| crystal | space group | system | theory | electronic density of states near the Fermi level (within about 0.2 eV) [states/eV per atom] |
|---|---|---|---|---|
| ScTaCoSi2 | C2/m, No. 12 | pressurized to 2 GPa | AM05 | 0.660 |
| Rb3KMg2Pb2 | Pm | - | PBEsol | 0.302 |